DFT results

[r2SCAN molecular dynamics] rearranged amorphous Al₂O₃ with F, recoil ejection of Al from the surface, kick along the outward normal to Al, 3 Al-O and 1 Al-F bonds to the surface, 2.74 Å below the highest atom, 1.11 nm² cell at 0 K, one trajectory at 20.64 eV recoil (remark: a learned potential made the glass): max. Al restoring force = 6.56 eV/Å, height gained by the aluminum atom at the force maximum = 1.88 Å, outgoing angle θ_out measured from the normal as the Al gets clear of the surface = 3 deg, E∥ of Al as it clears the surface = 0.01 eV, kinetic energy of the substrate when Al clears the surface = 1.70 eV, maximum substrate atom displacement at the moment of Al escape = 0.96 Å
[r2SCAN molecular dynamics] initially bare Al(111), then modified (added O: 3.6 per nm²), recoil ejection of Al from the surface, kick along the outward normal to the Al atom, which has 6 Al-Al and 2 Al-O bonds to the surface and lies 0.61 Å below the highest atom, 0.83 nm² cell at 0 K, one trajectory after a recoil of 6.779 eV: max. Al restoring force = 2.15 eV/Å, height gained by the aluminum atom at the force maximum = 2.06 Å, outgoing angle θ_out measured from the normal as the Al gets clear of the surface = 27 deg, E∥ of Al as it clears the surface = 0.11 eV, kinetic energy of the substrate when Al clears the surface = 0.55 eV, maximum substrate atom displacement at the moment of Al escape = 0.87 Å